With PBE+D3(BJ), we obtain for a two-dimensional structure of trigonal MoSeTe in P-3m1 (4-layer slab) a cleaving energy of 0.7 J m-2.

Calculations on a sheet of WSSe in Imm2 (1 layer) with PBE+D3(BJ) yield a cleaving energy of 0.6 J m-2.

With LDA, we obtain for a two-dimensional structure of monoclinic PtSnS4 in C2/m (2-layer slab) a cleaving energy of 0.3 J m-2.

Calculations on a two-dimensional structure of rhombohedral ZrLaBr2 in R3m (2-layer slab) with PBE+D3(BJ) yield a cleaving energy of 0.3 J m-2.